Computed values

At the B3LYP-D4/C-PCM with no outer waters level, [Sn(C₆H₆O₇)(OH)₂(H₂O)₂] dissolved in water (distorted octahedral, singlet, ligand bound by 1 alcohol O and 1 carboxyl O, protonated at carboxyl O ×2; ligand, in any protonation state: citrate) shows a bond length from Sn to the ligand's alcohol O of 2.048 Å, a Sn–O(carboxyl) bond length of 2.111 Å, a minimum Sn–OH bond distance of 1.999 Å, a maximum Sn–O bond length to a hydroxide ligand of 2.015 Å, a shortest bond distance between tin and an aqua ligand of 2.216 Å and a maximum Sn–O(water) bond length of 2.221 Å.